Simulation summary

PtAl (R-3m) by MEAM (force field) -> θ<sub>D</sub> from the mean sound velocity 265.2 K
ScBi<sub>2</sub>AlO<sub>6</sub> (P-6m2) by r²SCAN -> θ<sub>D</sub> from the mean sound velocity 366.7 K
Y<sub>2</sub>ScAlN<sub>4</sub> (P2/m) by RPBE -> θ<sub>D</sub> from the mean sound velocity 646.1 K
CsPbCl<sub>2</sub>Br perovskite (P4/mmm) by GGA-PBE -> θ<sub>D</sub> from the mean sound velocity 146.1 K
GaAlP<sub>2</sub> (R3m) by GGA-PBEsol -> θ<sub>D</sub> from the mean sound velocity 471.5 K
YSc<sub>2</sub>AlN<sub>4</sub> (I4/mmm) by r²SCAN+D3(BJ) -> θ<sub>D</sub> from the mean sound velocity 816.3 K
BAlN2 (P-4m2) by GGA-PBEsol -> θ<sub>D</sub> from the mean sound velocity 1193 K
InGa<sub>3</sub>As<sub>3</sub>Sb (Pmm2) by PET-OMat-S (machine-learned potential) -> θ<sub>D</sub> from the mean sound velocity 264.9 K